{"formula": "MgCu4S4Se", "sg": "#160", "xc": "PET-OMat-S (machine-learned potential)", "minimum optical phonon frequency ω_min at the Γ point (imaginary modes negative) [1/cm]": 28.15}
{"formula": "hexagonal BaTiO3", "sg": "#194", "case": "[0001] axis strained uniaxially by +1%", "xc": "r2SCAN", "calculated minimum vertical band gap [eV]": 2.220, "observed": "unstrained BaTiO3 (tetragonal, P4mm): smallest direct gap 3.05 eV (single crystal, 298 K, from k^2 extrapolation, optical absorption edge)"}
{"formula": "Si2CGe", "sg": "#115", "case": "+1% isotropic strain within the (001) plane", "xc": "PBE", "strain component in the direction normal to (001) [%]": -0.855}
{"formula": "GeCrTe3", "case": "nanosheet, isotropic in-plane strain of +2.4%", "xc": "MACE-MPA-0 (machine-learned potential)", "energy relative to the unstrained structure [meV/atom]": 9.471, "average in-plane stress σ_2D (+ tensile, − compressive) [N/m]": 1.435}
{"formula": "Ta2VN3", "sg": "#174", "case": "-0.75% isotropic strain within the (0001) plane", "xc": "PET-OMat-S (machine-learned potential)", "energy relative to the unstrained structure [meV/atom]": 2.159, "mean in-plane stress σ_∥ (positive = tensile) [GPa]": -4.439}
{"formula": "Mo2Se3Te", "sg": "#156", "case": "+2.4% isotropic strain within the (0001) plane", "xc": "GLLB-SC", "hole eff. mass (directional harmonic avg.) [m_0]": 0.963}
{"formula": "Zr2TaNbN4", "sg": "#187", "case": "+0.75% isotropic strain within the (11-20) plane", "xc": "PET-OMat-S (machine-learned potential)", "energy relative to the unstrained structure [meV/atom]": 2.143, "mean in-plane stress σ_∥ (positive = tensile) [GPa]": 3.977}
{"formula": "In2GaP2As", "sg": "#156", "xc": "PBEsol", "volume [Å3/atom]": 25.0}
{"formula": "SiGe7", "sg": "#38", "case": "+2% uniaxial deformation along [010], cell otherwise fixed", "xc": "HSE06", "calculated minimum vertical band gap [eV]": 0.294}
{"formula": "CsH2SbO4", "sg": "#4", "case": "-1.5% isotropic strain within the (001) plane", "xc": "PBE", "lattice parameter a [Å]": 5.085, "b [Å]": 6.917, "lattice parameter c [Å]": 8.576, "crystallographic density D_x [g/cc]": 3.637, "average nearest-neighbour interatomic distance [Å]": 1.521, "distance from antimony to the closest atom in its first coordination shell [Å]": 1.881}
{"formula": "Ta6WGe7", "sg": "#12", "xc": "PBEsol+SOC", "density of states N(E) averaged over approximately E_F ± 0.4 eV [states/eV per atom]": 0.559}
{"formula": "Mg3GeO4", "sg": "Cmmm", "xc": "MACE-MPA-0 (machine-learned potential)", "volume [Å3/atom]": 10.8}
{"formula": "Bi2Te2Se", "case": "nanosheet, isotropic in-plane strain of +0.8%", "xc": "PBEsol", "energy relative to the unstrained structure [meV/atom]": 0.909, "average in-plane stress σ_2D (+ tensile, − compressive) [N/m]": 0.602}
{"formula": "Al3PAs2", "sg": "#156", "case": "+1% isotropic strain within the (0001) plane", "xc": "PET-MAD-S 1.6 (machine-learned potential)", "energy relative to the unstrained structure [meV/atom]": 2.193, "mean in-plane stress σ_∥ (positive = tensile) [GPa]": 1.569}
{"formula": "Bi2ZrWO8", "sg": "#5", "case": "+2.4% isotropic strain within the (010) plane", "xc": "PBE", "calculated minimum vertical band gap [eV]": 2.273}
{"formula": "Zn2SnSiO6", "sg": "#146", "xc": "GLLB-SC", "calculated minimum vertical band gap [eV]": 4.604}